Calculated properties

Calculations on an In atom (bonded to 5 O at 2.05 to 2.24 Å) (the higher in coupling of 2 such) in InGaZnO4 (amorphous, low density, 4.75 g/cm³) (defect-free, melt-quenched sample 3) with r2SCAN (remark: such values missed their lab check, which had only other elements; a learned potential made the glass) yield a C_Q(¹¹⁵In) of 143 MHz and an EFG asymmetry parameter η of 0.69.